compound, symmetry, case, method, remark, result
bare (100) face of TiN, -, "reaction Mo(PhEt)2 → C16H19Mo* + H* (by C-H scission, on the surface's metal atoms; Mo(PhEt)2 = bis(ethylbenzene)molybdenum) at a full inhibitor layer of ethanol (bound by EtOH → C2H5O* + ½ H2; 6.7 per nm²), 1.78 nm² surface unit cell", optB88-vdW//r2SCAN+rVV10, not checked against measurements; other bonds change too, "ΔE, separated reactants → adsorbed products 1.82 eV"
a Si dangling bond (backed by two Si and one Ge) near the interface of SiO2 on Si0.5Ge0.5(001) strained to Si, -, 0.8 Å into the Si0.5Ge0.5 from interface 2, TASK, one site in one model; shallow levels aren't counted, most stable defect charge state with the Fermi energy at the valence-band maximum of Si₀.₅Ge₀.₅ 0.00 e; stable defect charge state at E_F = E_C of Si₀.₅Ge₀.₅ -1 e
NH₃* → NH₂* + H* on Ru(0001) already carrying 2.0 × 10¹⁴ CH₂CHCHCH₂/cm², -, 1.02 nm² surface supercell, RPBE//rev-vdW-DF2, not checked against measurements, ΔE_rxn (species adsorbed separately) -0.21 eV
"SiO₂(0001) (α-quartz, 9.7 geminal SiOH/nm²)", -, "etch step (*O)Si(OH)3 + H2O(g) + NH3(g) → *OH + NH3(g) + Si(OH)4(g) (H2O breaking the last Si-O back bond, with NH3 as the proton's relay; once the site has reacted with 1 H2O), 1.44 nm² supercell", HSE06-D3(BJ)//r2SCAN+rVV10 with a CCSD(T) cluster correction, r2SCAN+rVV10 missed its lab check on barriers; other bonds change too, "activation energy of the reverse reaction starting from the adsorbed products 0.37 eV; overall activation energy (maximum energy rise from any state to any later state, desorption included) 1.97 eV"
"amorphous Si₃N₄ film surface with NH₂ and NH site densities of 4.3 and 4.3 nm⁻², respectively", -, "reaction N-H* + HfCl4 → N-HfCl3* + HCl at a full inhibitor layer of benzotriazole (bound by benzotriazole + NH2* → C6H4N3* + NH3; 3.4 per nm²), less one molecule per cell,, lateral cell area 1.16 nm², under 10 Pa of gas", transition-state theory on rev-vdW-DF2//r2SCAN+rVV10, "not checked against measurements; from a constrained structure, not a true saddle; its edge-sharing tetrahedra may be unusually reactive; one patch of a glass that a learned potential made; the slab has a lower form; with estimated vibrations", "log10 of the net turnover frequency in s⁻¹ at 150 °C, neglecting competing reactions -3.3; log10 of the net turnover frequency in s⁻¹ at 250 °C, neglecting competing reactions -2.7; log10 of the net turnover frequency in s⁻¹ at 350 °C, neglecting competing reactions -2.5"
diamond cubic Si, Fd-3m, "In on Si's site next to Zn on Si's site, charge 0, spin 1/2, about Cs symmetry, nucleus: Si with 4 Si at 2.35 to 2.36 Å, 3.79 Å from the atom with the most spin, mean of 2 alike", HSE06, the cell is far too small for this state; the isotropic part lacks core polarization, ²⁹Si isotropic hyperfine coupling constant -4.40 MHz; anisotropic part b of the silicon-29 hyperfine interaction (where A∥ = a + 2b) -3.27 MHz
oxidation of the Si–Ge bond in the SiGe cluster model SiH₂(OH)-GeH₃ by HO₂⁻ in water, -, "3 extra explicit H2O, [etchant] = 1 M, multistep oxidation pathway", r2SCAN-D4/SMD//B3LYP-D4, this method missed its lab check, "Gibbs free energy of association of the separated reactants into the reactant complex at 25 °C -18.1 kJ/mol; Gibbs free energy change at 25 °C from the separated reactants to transition state 1 (Si-O bond-forming step) 19.3 kJ/mol; Gibbs free energy change for forming the intermediate adduct from the separated reactants at 25 °C -4.4 kJ/mol; ΔG(TS2) vs. separated reactants (Ge–O forming, Si–Ge and O–O breaking, H transfer, 25 °C) -18.8 kJ/mol; relative Gibbs energy of the post-reaction complex (25 °C, separated reactants as zero) -452.4 kJ/mol"
reaction Ta(CO)* → Ta* + CO* on N-terminated ε-TaN(10-11), -, -, harmonic transition-state theory on r2SCAN+rVV10//rev-vdW-DF2, the same calculation in rev-vdW-DF2 missed its lab check on barriers; a lower minimum than the products' lies just after the saddle, log10 of the backward rate constant in site⁻¹ s⁻¹ at 300 °C and unit coverages 12.8
the aqueous reaction H2O2 + Ge(OH)3(OGeF3) → GeF3(OOH) + Ge(OH)4, -, "undissociated molecules at 1 mol/L in pure water, no explicit solvent", PBE0-D3(BJ)/SMD//B3LYP-D4, checked against only a few measurements, change in Gibbs energy on reaction at 25 °C 24.5 kJ/mol
aqueous reaction in which HF breaks the Ge-Ge bond of the Ge model cluster GeH₂(OH)-GeH₃, -, "associative attack at 1 molar etchant, with 3 more water molecules included explicitly", B3LYP-D4/C-PCM, this method missed its lab check; ωB97M-V's barriers for Ge and SiGe are far above those from measured etch rates, rise in G at 25 °C evaluated between the same two points as the ωB97M-V barrier 149.2 kJ/mol
amorphous-phase InGaZnO₄, -, "O atom (neighbours Ga at 1.83 Å (which has 4 O), Ga at 1.90 Å (3 O), Zn at 1.93 Å (4 O); 3.5 Å from the defect) at an O vacancy holding one H (charge -1; as H on metal; the missing O was bonded to 2 Ga and 1 Zn; nearest metals Zn at 1.6 Å, Ga at 1.8 Å, Ga at 1.9 Å, Zn at 3.2 Å and In at 3.3 Å)", r2SCAN ΔSCF, "not checked against measurements; a learned potential made the glass; it may ionize in a larger cell; metals trap two of the electrons, and in HSE06 such forms are almost never as stable as charge +1; without the cell's charged background, about 0.2 eV higher per unit of positive charge", XPS chemical shift ΔE_b of the O 1s level relative to its mean in the defect-free film -0.21 eV
OsAl, Pm-3m, N trapped at a vacancy of Al, r2SCAN+rVV10 on rescaled r2SCAN geometries, "not checked against measurements; the lone vacancy reconstructs, with one Os atom moved from its own site to a site of Al", log10 of the vacancy-to-host-atom ratio at which half of the nitrogen is trapped at 100 °C -10.8; log10 of the vacancy-to-host-atom ratio at which half of the nitrogen is trapped at 400 °C -6.1; log10 of the vacancy-to-host-atom ratio at which half of the nitrogen is trapped at 800 °C -4.0